crystal  symmetry  case  functional  distance between the Ta-Al neighbours that the load stretches most (at 12.5% tensile strain) [Å]  distance between the Ta-Al neighbours that the load stretches most (at 15% tensile strain) [Å]
TaAl3  No. 139  D022 structure, under a constant hydrostatic pressure of 4 GPa, in tension along [001], other stresses relaxed, stress and strain counted from the hydrostatic state  r2SCAN  3.020  3.059